r2SCAN molecular dynamics run on clean m-HfO2(-111), one impact of a neutral 35 eV Ar atom, incident along the normal, on a line that passes 0.80 Å from O 1.2 Å below the top and 1.59 Å from Hf 1.2 Å below the top, slab at 0 K (remark: not checked against measurements; one trajectory, not a mean) finished: kinetic energy of the reflected Ar = 2.55 eV, share of its energy that the reflected Ar keeps = 7.3 %, exit angle of the reflected Ar (from the normal) = 13 degrees, scattering angle of the reflected Ar (from its incident direction) = 167 degrees
PBEsol ΔSCF on r2SCAN+rVV10 geometries run on clean Ru(0001) surface, F atom (bonded to Mo) of intact adsorbed MoF6, adsorbate coverage of 0.99 per nm² (remark: its lab check passed, but had no case like this; at best metastable, as a reacted form is lower) finished: core-level F 1s binding energy (from the Fermi level, calibrated to one measured line) = 682.98 eV
rev-vdW-DF2 run on gaseous C12H28GeO4 (SMILES CC(C)[O][Ge]([O]C(C)C)([O]C(C)C)[O]C(C)C), from the crystal with space group I41/a, 2 formula units per primitive cell finished: dipole moment = 0.16 D, lowest harmonic wavenumber = 16 cm-1, mean Ge-O bond length = 1.775 Å
r2SCAN+rVV10 run on t-phase Hf0.5Zr0.5O2 (P42/nmc) with 3.12% Pb (cation-site basis) and 1.56% compensating O vacancies (O-site basis), stress-free, Zr16Hf15PbO63 SQS supercell, one configuration (remark: the cell is held, and may deform if free) finished: mean Born effective charge of Pb = 3.27 e, mean Born effective charge of Hf = 5.30 e, mean Born effective charge of Zr = 5.42 e, mean Born effective charge of O = -2.69 e
harmonic transition-state theory on RPBE//rev-vdW-DF2 run on O-transfer step from adsorbed CH3O to the Mo(111) surface, CH3O* → CH3* + O* finished: log10 of the forward rate constant in s⁻¹ (200 °C) = -0.5, log10 of the forward rate constant in s⁻¹ (300 °C) = 1.8, log10 of the forward rate constant in s⁻¹ (400 °C) = 3.5, log10 of the backward rate constant in s⁻¹ (300 °C, per site at unit coverages) = -5.3
r2SCAN+rVV10 run on amorphous SiO2 film surface with an areal OH density of 4.1/nm², reaction O-H* + Ru(dmpd)2 → O-Ru(dmpd)* + Hdmpd (Ru(dmpd)2 = bis(2,4-dimethylpentadienyl)ruthenium) at a full inhibitor layer of bis(dimethylamino)dimethylsilane (bound by SiMe2(NMe2)2 + H* → SiC4H12N* + C2H7N; 2.1 per nm²), less one molecule per cell,, 1.45 nm² of surface per supercell (remark: not checked against measurements; one patch of a glass that a learned potential made; the reference layer relaxed to a lower form; the slab has a lower form) finished: transition-state energy (relative to the separated reactants) = 0.51 eV, activation barrier (from the adsorbed state) = 1.29 eV, shift of the transition-state energy by the inhibitor (inhibited less uninhibited surface, each at its best site) = 0.41 eV, reaction energy (from the separated reactants to the adsorbed products) = -0.44 eV, reaction energy (from the separated reactants to the separated products) = 1.10 eV
r2SCAN + harmonic transition-state theory run on near-interfacial V_O in an amorphous HfO2/In2O3 bilayer, both layers amorphous, 6.5 Å into the amorphous In2O3 from interface 1, total charge +2, reaction: H in the O vacancy + H on a nearby anion → the vacancy + H2 (remark: one path at one site in one model; the reactants have a lower arrangement; only H's modes are counted; no tunnelling; not checked against measurements) finished: kinetic isotope effect on the forward rate, hydrogen over deuterium (at 125 °C) = 2.9, kinetic isotope effect on the forward rate, hydrogen over deuterium (at 400 °C) = 2.1
r2SCAN-D4//ωB97X-D3(BJ) run on gas-phase dissociation NbMe2 → NbMe + CH3 (remark: not checked against measurements) finished: bond dissociation energy at 0 K = 2.62 eV
r2SCAN+rVV10//rev-vdW-DF2 run on the reaction CH3CH2OH* → CH3CHOH* + H* on Ir(111) (remark: not checked against measurements) finished: reaction energy (each species adsorbed separately) = -0.35 eV
rev-vdW-DF2 run on SiF adsorbed on Co/Si-terminated CoSi(100), slab area 1.17 × 10⁻¹⁴ cm² per cell finished: work function (0.9 per nm²) = 5.08 eV, mean Bader charge per adsorbate (0.9 per nm²) = 0.16 e, work function (3.4 per nm²) = 5.62 eV, mean Bader charge per adsorbate (3.4 per nm²) = 0.17 e, work function (5.1 per nm²) = 5.92 eV, mean Bader charge per adsorbate (5.1 per nm²) = 0.17 e
DD-r2SCAN run on wurtzite gallium nitride [P6_3mc, No. 186], Ti_Ga, M_tot = 0 μ_B at q = +1, M_tot = 1 μ_B at q = 0 finished: transition level above valence band (+1/0) = 3.14 eV, transition level below conduction band (+1/0) = 0.55 eV
HSE06 ΔSCF on r2SCAN geometries run on In-Ga-O in the amorphous phase (In:Ga at. ratio 1:1), In atom (with a share of the trapped electrons; neighbours O at 2.08, 2.10 and 2.10 Å; nearest metal In at 2.83 Å; 3.16 Å from the defect) at an O vacancy holding one H (charge -1; as H on metal; the missing O was bonded to 2 In and 1 Ga; nearest metals Ga at 1.7 Å, In at 2.3 Å, In at 2.4 Å, Ga at 3.1 Å and In at 3.2 Å) (remark: not checked against measurements; a learned potential made the glass; metals trap two of the electrons, and in HSE06 such forms are almost never as stable as charge +1; without the cell's charged background, about 0.2 eV higher per unit of positive charge) finished: core-level In 3d binding-energy shift (relative to its element's mean in the defect-free film) = -0.32 eV
ωB97M-V//ωB97X-D3(BJ) run on gas-phase dissociation InBr3(NHMe2)⁺ (in loosely held pieces) → InBr2(NHMe2) + Br⁺ (remark: not checked against measurements) finished: dissociation energy at 0 K = 6.09 eV
transition-state theory on r2SCAN+rVV10 run on bare Pt(111), reaction [C5H6O2]H* + Hf(NMe2)4 → [C5H6O2]Hf(NMe2)3* + HNMe2 (Hf(NMe2)4 = tetrakis(dimethylamido)hafnium) at a full inhibitor layer of acetylacetone (enol) (bound by Hacac → C5H7O2* + ½ H2; 2.4 per nm²), 1.67 nm² cell, gas at 10 Pa (remark: not checked against measurements; with estimated vibrations) finished: log10 of the rate constant of desorption of the gaseous product in s⁻¹ (250 °C) = 10.0, log10 of the reaction probability per collision (250 °C) = -2.5
r2SCAN with HSE06 band edges run on YAG (Y3Al5O12) [Ia-3d], Ti on Y's site (remark: this method missed its lab check) finished: highest stable charge = 1 e, lowest stable charge = -1 e
PBEsol on r2SCAN+rVV10 geometries run on orthorhombic (Pca2_1) HfO2(001) ferroelectric capacitor with Pt(111) electrodes at zero bias, MFM stack with abrupt interfaces, single-domain FE of 8 cation layers, FCC platinum strained to the FE lattice, P counted from nonpolar cubic fluorite (remark: not checked against measurements; the electrode is strained by up to 6.2%; an electrode reconstructed) finished: out-of-plane electric field in the film (negative if it opposes the polarization) = 1.4 MV/cm
LAK on r2SCAN geometries run on amorphous InGaZnO4, O atom (bonded to 2 Ga and 1 Zn; 3.67 Å from the defect) at interstitial H (charge -1; as H on metal; nearest metals Zn at 1.7 Å, Ga at 1.8 Å, Zn at 2.7 Å, Ga at 2.9 Å and Zn at 3.0 Å) (remark: such values missed their lab check; a learned potential made the glass; usually not the lowest form at this charge) finished: quadrupole coupling C_Q of ¹⁷O = 5.07 MHz
scalar-relativistic r2SCAN run on free pair of neutral bromine and lutetium atoms, lowest state found, a positive value means Lu is the positive end of the dipole finished: dipole moment (1.4 Å apart) = 0.48 D, dipole moment (1.5 Å apart) = 0.89 D, dipole moment (1.6 Å apart) = 1.03 D, dipole moment (1.8 Å apart) = 0.91 D, dipole moment (2 Å apart) = 0.88 D, dipole moment (2.2 Å apart) = 1.22 D
PBE0-D3(BJ)/SMD//B3LYP-D4 run on reaction of the HfO2 model cluster Hf(OH)3-OHf(OH)3 with HF2⁻ and NH4⁺ in water that breaks the Hf–O bond, 3 additional explicit water molecules, 1 M preassociated etchant, incoming ligand binds to the metal first (remark: this method missed its lab check; the metal has fewer neighbors than in many solids, so may react far more easily than its film; the metal may hold too few waters; ωB97M-V's barriers on metals are below measured ones; forms with a further bridge, which can be much lower, were left out) finished: Gibbs energy barrier at 25 °C (largest rise from the reactants or any minimum reached first, even off the path) = 73.3 kJ/mol, log10 of the Eyring rate per bond in s⁻¹ (25 °C, 1 mol/L of preassociated etchant) = 0.0
r2SCAN-D4//rev-vdW-DF2 run on Ir(acac)3 crystal, molecular crystal, space group P21/c, Z = 4 in the primitive cell, hypothetical structure based on the Cr analogue (remark: the same calculation in rev-vdW-DF2 missed its lab check on differences between like compounds) finished: static sublimation energy (no vibrations) = 139.1 kJ/mol, sublimation enthalpy at 298 K = 132.2 kJ/mol, D4 dispersion part of the static sublimation energy = 83.5 kJ/mol
RPBE on r2SCAN+rVV10 geometries run on a shorted capacitor of tetragonal (P4mm) BaTiO3 (001) between Cr(001) electrodes, 16 cation planes thick, ending in TiO2 below and BaO above, bcc Cr strained to fit the film, single domain, polarized away from the top interface (remark: not checked against measurements; an interface reacted; carriers spilled into the film in r2SCAN+rVV10, so barriers and fields reflect a pinned band edge, not the interface) finished: out-of-plane electric field in the film (negative if it opposes the polarization) = 1.4 MV/cm
HSE06 run on α-Al2O3 [R-3c], C on O's site, charge 0, spin 1, about C2 symmetry, nucleus: Al with 5 O at 1.86 to 1.99 Å and 1 C at 1.94 Å, 1.94 Å from the atom with the most spin, mean of 2 alike (remark: the isotropic part lacks core polarization) finished: isotropic ²⁷Al hyperfine coupling a = 3.11 MHz, axial ²⁷Al hyperfine coupling b (A∥ = a + 2b) = 3.54 MHz
HSE06 run on substitutional F at the O site in amorphous Ga2O3, site: O, original bonds: O–Ga 1.85 Å, O–Ga 1.85 Å, O–Ga 1.96 Å (remark: a learned potential made the glass; not checked against measurements; one site in one model; the ion has left its site, so it's more like an interstitial near a neutral vacancy) finished: transition level below conduction band (+1/-1) = 0.08 eV
harmonic transition-state theory on rev-vdW-DF2 run on the reaction AlH(CH3)2F* → AlH(CH3)2* + F* on Al-terminated γ-TiAl(110) (remark: this method missed its lab check on barriers) finished: log10 of the forward rate constant in s⁻¹ (200 °C) = 6.3, log10 of the forward rate constant in s⁻¹ (300 °C) = 7.3, log10 of the forward rate constant in s⁻¹ (400 °C) = 7.9, log10 of the backward rate constant in s⁻¹ (300 °C, per site at unit coverages) = 10.0
B3LYP-D4/C-PCM with no outer waters run on Ni(P2O7)(H2O)4²⁻ (aq), octahedral, triplet, ligand bound by 2 phosphoryl O; ligand, in any protonation state: pyrophosphate finished: highest harmonic wavenumber = 3826 cm-1
ωB97M-V/SMD//B3LYP-D4 run on third transition state in the aqueous cleavage of the Si-O bond of Si(OH)3-OSn(OH)3 (a cluster model of a silicate of Sn) by H3PO4, 3 further explicit waters, etchant at 1 mol/L, associative path; at this point: H transfer finished: Si-O Wiberg bond order (bond to the leaving group) = 0.64, intrinsic atomic orbital charge on the central Si = 1.87 e, intrinsic atomic orbital charge on the leaving O = -0.93 e
r2SCAN run on In-Ga-O in the amorphous phase (In:Ga at. ratio 1:2), O atom (bonded to 1 In and 2 Ga; 2.85 Å from the defect) at an O vacancy (charge +2; the missing O was bonded to 1 In and 2 Ga; nearest metals In at 1.9 Å, Ga at 2.0 Å, Ga at 2.1 Å, In at 3.3 Å and In at 3.4 Å) (remark: not checked against measurements; a learned potential made the glass; includes a lasting rearrangement of the glass; without the cell's charged background, about 0.2 eV higher per unit of positive charge; with the core hole its sign may differ) finished: initial-state O 1s binding-energy shift (relative to its element's mean in the defect-free film) = -0.56 eV, initial-state O 1s binding-energy shift (relative to the same atom without the defect) = 0.22 eV
ωB97M-V//ωB97X-D3(BJ) run on gaseous In(NMe2)3, name: tris(dimethylamido)indium finished: In 5p share of the extra electron's orbital in the relaxed anion = 34 %, N 2p share of the extra electron's orbital in the relaxed anion = 26 %, In 5s share of the extra electron's orbital in the relaxed anion = 25 %, H 1s share of the extra electron's orbital in the relaxed anion = 5 %, share of the extra electron's orbital in the relaxed anion that lies outside the free atoms' occupied shells = 5 %, root-mean-square radius of the extra electron's orbital in the relaxed anion = 2.3 Å
ωB97M-V without VV10//ωB97X-D3(BJ) run on gaseous (COF)2, name: oxalyl fluoride finished: dipole moment = 0.00 D, mean static electronic polarizability = 4.74 Å³
rev-vdW-DF2 run on atomic I adsorbed on Al/Sc-terminated Al3Sc(111) precovered with 13.8 Al per nm², slab area 1.16 × 10⁻¹⁴ cm² per cell finished: shortest bond from adsorbate I to surface Al = 2.87 Å
HSE06 run on wurtzite aluminum nitride [P6_3mc, No. 186], Al_i, minimum-energy configuration at every charge state (remark: not checked against measurements) finished: relaxation volume (charge +3, Fermi level at the valence band top) = 9.3 Å³, relaxation volume (charge +3, Fermi level at the conduction band bottom) = 30.3 Å³, slope of the formation energy with tensile biaxial strain in the (001) plane (charge +3, Fermi level at the valence band top) = 78 meV/%, slope of the formation energy with tensile strain under uniaxial stress along [100] (charge +3, Fermi level at the valence band top, minimum over orientations) = 20 meV/%, slope of the formation energy with tensile strain under uniaxial stress along [100] (charge +3, Fermi level at the valence band top, maximum over orientations) = 42 meV/%
RPBE//rev-vdW-DF2 run on HCN adsorbed on N-terminated ε-TaN(10-11) (remark: the same calculation in rev-vdW-DF2 missed its lab check on binding energies) finished: harmonic free energy of adsorption at 10 Pa (200 °C) = -1.17 eV, harmonic free energy of adsorption at 10 Pa (300 °C) = -0.91 eV, harmonic free energy of adsorption at 10 Pa (400 °C) = -0.65 eV